First-principles data

As measured, Si (Fd-3m) has a microindentation hardness of 1150 kgf/mm², a longitudinal speed of sound of 8.4 km/s (298 K) and a transverse speed of sound of 5.5 km/s. As measured, Si (cubic, Fd-3m) has a Poisson's ratio of 0.28. Calculations on bct Si in I4/mmm with r2SCAN yield a single-crystal elastic constant C33 of 198.7 GPa, a single-crystal elastic constant C44 of 54.86 GPa, a ν_VRH of 0.260, a Vickers hardness predicted by an empirical model of 7.624 GPa, a polycrystalline longitudinal elastic wave velocity vl of 8.437 km s⁻¹ and a S-wave velocity of the polycrystalline material of 4.807 km s⁻¹.
With PBE, we obtain for rhombohedral ordered Mg0.5Zn0.5Se in No. 160 a single-crystal elastic constant C33 of 85.62 GPa and a single-crystal elastic constant C44 of 16.10 GPa.
Calculations on trigonal HfSSe in No. 156 with LDA yield a single-crystal elastic constant C33 of 45.50 GPa and a single-crystal elastic constant C44 of 13.11 GPa.
Calculations on tetragonal ZrGeSi4N8 in No. 82 with GFN1-xTB (tight binding) yield a single-crystal elastic constant C33 of 199.2 GPa, a single-crystal elastic constant C44 of 76.20 GPa, a ν_VRH of 0.368, a polycrystalline longitudinal elastic wave velocity vl of 7.753 km s⁻¹, a S-wave velocity of the polycrystalline material of 3.544 km s⁻¹ and a Debye temperature from elastic constants of 531.2 K.